Formula, Space group, System, Method, Surface energy [J m-2]
CeCu2Ge2(103) surface, "I4/mmm, no. 139", "Cu-terminated, with Ge beneath", r²SCAN, 1.06
Hf2MnCo(102) surface, "P4/mmm, no. 123", "Hf2MnCo-terminated, with Hf2MnCo beneath", r²SCAN, 1.92
La3Pd5Si, Imma, "(011) surface, ending in half a plane of Pd over LaPd2", r²SCAN, 1.23
Ta2As(100) surface, "Pnnm, no. 58", "terminated by a half layer of As, with TaAs, Ta, Ta, Ta2As, Ta, Ta, Ta2As, Ta, Ta, TaAs and 2 As beneath", r²SCAN, 1.60